Computed values

Within transition-state theory on ωB97M-V//r²SCAN+rVV10, the reaction O-Hf(OMe)3* + H2O + H2O → O-Hf(OH)(OMe)2* + MeOH + H2O (co-reactant's ligand exchange; following O-H* + Hf(OMe)4 → O-Hf(OMe)3* + MeOH; the grafted Hf is bonded to one O and one OH of the surface) on hydroxylated α-cristobalite SiO2(101) with 4.9 single silanols per nm² (1.63 nm² cell) (remark: r2SCAN+rVV10 missed its lab check on barriers; a lower path may exist; the products lie above the transition state) is found to have a log₁₀ of the first-order rate constant for reaction from the adsorbed state, in s⁻¹, at 100 °C of 6.3, a log₁₀ of the first-order rate constant for reaction from the adsorbed state, in s⁻¹, at 200 °C of 7.7, a log₁₀ of the first-order rate constant for reaction from the adsorbed state, in s⁻¹, at 300 °C of 8.6 and a log₁₀ of the first-order rate constant for reaction from the adsorbed state, in s⁻¹, at 400 °C of 9.3.

Within transition-state theory on HSE06-D3(BJ)//r²SCAN+rVV10, the etch step (*Ge)(*GeH)(*Si)Si(OH) + H2O(g) + H2O(g) → (*Ge)(*GeH)Si(OH)2 + *SiH + H2O(g) (H2O breaking the Si-Si back bond, with a second H2O as the proton's relay) on (100) surface of Si0.5Ge0.5 whose dimers each carry OH on silicon and H on germanium, on alternate sides of the row (at the Si that starts bonded to O at 1.66, Si at 2.36, Ge at 2.40 and Ge at 2.47 Å, whose 2.36 Å bond breaks, 1.22 nm² cell) (remark: r2SCAN+rVV10 missed its lab check on barriers; one random arrangement of the alloy) is found to have a base-10 logarithm of the first-order rate constant in s⁻¹ for reaction of the adsorbed reactant at 25 °C of -17.8, a base-10 logarithm of the first-order rate constant in s⁻¹ for reaction of the adsorbed reactant at 250 °C of -5.5 and a base-10 logarithm of the first-order rate constant in s⁻¹ for reaction of the adsorbed reactant at 600 °C of 1.0.

The reaction SiH2* → SiH* + H* (decomposition of an adsorbed fragment; the group's H moves to a surface Si atom that is two bonds from its site) bridging the two atoms of one dimer (Si and Si) on otherwise clean Si(001)-2x1 strained in plane by −1.5% (2.29 nm² cell) was studied in transition-state theory on HSE06-D3(BJ)//r²SCAN+rVV10 (remark: r2SCAN+rVV10 missed its lab check on barriers; the path was followed in a higher electronic state), where its lg(k/s⁻¹) at 400 °C equals 4.6, its lg(k/s⁻¹) at 600 °C equals 6.5, its lg(k/s⁻¹) at 800 °C equals 7.7 and its lg(k/s⁻¹) at 1000 °C equals 8.6.

Within transition-state theory on rev-vdW-DF2//r²SCAN+rVV10, the reaction SiH2Cl* + H* → SiH2* + HCl(g) (elimination from an adsorbed fragment; the group's Cl leaves with the other site's H) at neighbouring atoms of two dimers in one row (Ge-SiH2Cl and Ge-H) on otherwise H-passivated Ge(001)-2×1 surface (2.56 nm² cell) (remark: not checked against measurements; the products lie above the transition state) is found to have a log10 k (s⁻¹) for barrier crossing from the initial state of the path, 300 °C of -6.2, a log10 k (s⁻¹) for barrier crossing from the initial state of the path, 400 °C of -3.2 and a log10 k (s⁻¹) for barrier crossing from the initial state of the path, 500 °C of -1.1.